{"compound": "AgCo7", "space_group": "No. 225", "system": "lattice fixed to that of Rh7Ag", "method": "r²SCAN", "calculated band gap [eV]": 0.00}
{"compound": "WO3 (tungstia)", "space_group": "No. 113", "system": "(110)-plane biaxial strain: +1.5%", "method": "HSE", "calculated band gap [eV]": 2.38, "experimental value": "unstrained WO3 (P21/c): band gap 2.8 eV (approximate)"}
{"compound": "C4H8I4Sn", "space_group": "No. 114", "system": "under an applied pressure of 3 GPa", "method": "DD-RSH-CAM", "calculated band gap [eV]": 5.09}
{"compound": "C6H2Cl2N2O", "space_group": "No. 19", "method": "GW (G₀W₀@PBEsol)", "calculated band gap [eV]": 4.33}
{"compound": "Ga2S2Te", "space_group": "R-3m", "system": "-2% biaxial strain in the (0001) plane", "method": "TM", "calculated band gap [eV]": 0.00}
{"compound": "SnTaTi2", "space_group": "No. 131", "system": "(001)-plane biaxial strain: -2%", "method": "r2SCAN+SOC", "calculated band gap [eV]": 0.00}
{"compound": "CdPd5Sb", "space_group": "No. 123", "method": "GGA-PBEsol", "calculated band gap [eV]": 0.00}
{"compound": "ε-tellurium(IV) iodide", "system": "+1.5% [001] uniaxial strain", "method": "PBE0@PBE", "calculated band gap [eV]": 3.08}